compound	space group	case	theory	result
SnGe3S2Se2	R3m	-1.5% biaxial strain in the (0001) plane	DFT (PBEsol)	strain energy 3.074 meV atom⁻¹; average in-plane stress (σxx + σyy)/2 (tensile > 0) -1.518 GPa
tetragonal AgAlMg₂Se₄	I4̄2m	+0.8% biaxial strain in the (001) plane	r2SCAN meta-GGA	strain energy 0.497 meV atom⁻¹; average in-plane stress (σxx + σyy)/2 (tensile > 0) 0.383 GPa
monoclinic Br₅Li₃Tl₂	C2/m	+0.5% biaxial strain in the (001) plane	MACE-MPA-0 (machine-learned potential)	strain energy 0.154 meV atom⁻¹; average in-plane stress (σxx + σyy)/2 (tensile > 0) 0.168 GPa
orthorhombic AlGa₅N₆	Cmmm	-2% biaxial strain in the (001) plane	MS-B86bl	strain energy 9.718 meV atom⁻¹; average in-plane stress (σxx + σyy)/2 (tensile > 0) -8.048 GPa
tetragonal HfN₂OZr	I4mm	+1.5% uniaxial strain along [110], other dimensions held	BEEF-vdW	strain energy 3.277 meV atom⁻¹; uniaxial stress (+ tensile, − compressive) 4.132 GPa
Zr2TaNbO8F2	P2	+2.25% biaxial strain in the (001) plane, other dimensions held	PET-OMAD-S (machine-learned potential)	strain energy 14.82 meV atom⁻¹; average in-plane stress (σxx + σyy)/2 (tensile > 0) 7.492 GPa
Ti2Pt2Ni2InAl	P-4m2	-0.5% uniaxial strain along [001]	SevenNet-0 (machine-learned potential)	strain energy 0.043 meV atom⁻¹; uniaxial stress (+ tensile, − compressive) -0.182 GPa
orthorhombic tridymite (SiO2)	C2221	-2% biaxial strain in the (100) plane	rigid-ion Morse (force field)	strain energy 3.316 meV atom⁻¹; average in-plane stress (σxx + σyy)/2 (tensile > 0) -1.764 GPa
tetragonal AlInP₂	I4̄2d	-3% biaxial strain in the (001) plane	LAK	strain energy 16.70 meV atom⁻¹; average in-plane stress (σxx + σyy)/2 (tensile > 0) -3.806 GPa
trigonal Ca₃S₂Se	P3̄m1	-2.4% biaxial strain in the (10-10) plane	PET-MAD-S 1.6 (machine-learned potential)	strain energy 10.32 meV atom⁻¹; average in-plane stress (σxx + σyy)/2 (tensile > 0) -2.948 GPa
hcp Ru	P6₃/mmc	+2% uniaxial strain along [1-100]	PET-MAD-S 1.6 (machine-learned potential)	strain energy 6.423 meV atom⁻¹; uniaxial stress (+ tensile, − compressive) 7.686 GPa
tetragonal Cs₃RbTe₂	P4̄m2	+1.5% biaxial strain in the (001) plane, other dimensions held	r2SCAN+D3(BJ)	strain energy 2.076 meV atom⁻¹; average in-plane stress (σxx + σyy)/2 (tensile > 0) 0.378 GPa
TiPtCu4	F-43m	+1.5% shear strain between [110] and [001]	PET-OMat-S (machine-learned potential)	strain energy 0.549 meV atom⁻¹; shear stress component 0.899 GPa
AlGa2NAs2	Imm2	+1.5% uniaxial strain along [100]	DFT (PBEsol)	strain energy 1.799 meV atom⁻¹; uniaxial stress (+ tensile, − compressive) 2.151 GPa
tetragonal La₂O₂PSbZn₂	P4mm	+1.5% uniaxial strain along [100]	PET-OMAD-S (machine-learned potential)	strain energy 1.186 meV atom⁻¹; uniaxial stress (+ tensile, − compressive) 1.288 GPa
SiC	P-6m2	+1% uniaxial strain along [11-20]	GFN1-xTB (tight binding)	strain energy 1.697 meV atom⁻¹; uniaxial stress (+ tensile, − compressive) 3.429 GPa